Cu2Ge4VZr (P4mm, #99), Al substitutional on Ge (Al_Ge) (next to 4 Cu and 4 V), on 1 of 16 sublattice sites by r2SCAN+SOC (remark: doubtful: it includes the strain energy of another functional's geometry) → substitution energy E_sub -0.23 eV